mBEEF run on WMoAl2 (P4mm), (110) surface, 6.8 Å film (remark: doubtful: it includes the strain energy of another functional's geometry) finished: surface energy = 2.00 J/m²